Calculated properties

Q: What does DFT (r2SCAN) give for fcc Ir [Fm-3m]?
A: The net magnetic moment is 0.00 μB per atom.

Task: estimate the vdW-DF3-opt2 result for bcc W.
Answer: isotropic shear modulus 154 GPa, isotropic Young's modulus 398 GPa, isotropic Poisson's ratio 0.292, elastic constant C11 538 GPa, elastic constant C12 208 GPa and elastic constant C13 208 GPa
Measurements on W (Im-3m) find a shear modulus of 160 GPa (isotropic-solid value), a Young's modulus of 407 GPa (bcc, 293 K), a Poisson's ratio of 0.28 (bcc), a C11 of 501 GPa (bcc) and a C12 of 204 GPa (bcc, 298 K).